Computed values

r²SCAN run on trigonal Ge2SnS2Te (P3m1) finished: electron effective mass m* = 0.24 m_0
PBEsol run on orthorhombic Ir5Co (Amm2), ↑↓↑↓ spin order (remark: doubtful) finished: magnetic moment per atom = 0.00 μ_B/atom